First-principles data

DFT-r2SCAN run on Ti2Co11 in #166 finished: shear modulus G = 69 GPa, E = 184 GPa
DFT-r2SCAN run on Ti2Co7 in Fmmm, (100) surface finished: γ_surf = 2.3 J/m2